UBa2CsO5 (space group #71) by r²SCAN+U → mean Bader basin volume V_Bader of Cs 34.8 Å³, mean Bader basin volume V_Bader of Ba 25.5 Å³, mean Bader basin volume V_Bader of U 15.2 Å³, mean Bader basin volume V_Bader of O 16.3 Å³
YZrMn17 (space group P1) by DFT (r2SCAN) → mean Bader basin volume V_Bader of Y 16.1 Å³, mean Bader basin volume V_Bader of Zr 17.2 Å³, mean Bader basin volume V_Bader of Mn 15.8 Å³
PuLa3Cs4Te8 (space group #166) by r²SCAN+rVV10 → mean Bader basin volume V_Bader of Cs 41.1 Å³, mean Bader basin volume V_Bader of La 24.0 Å³, mean Bader basin volume V_Bader of Pu 24.1 Å³, mean Bader basin volume V_Bader of Te 52.0 Å³
C6Cl10 (space group #14) by r²SCAN+rVV10 → mean Bader basin volume V_Bader of C 7.7 Å³, mean Bader basin volume V_Bader of Cl 27.2 Å³